DFT results

Task: estimate the rev-vdW-DF2 result for Sn₃SiGe₂N₈ [#8] (remark: doubtful: it includes the strain energy of another functional's geometry).
Answer: energy of mixing from Sn3Ge3N8 and Sn3Si3N8 in the Imm2 structure -7.354 meV/atom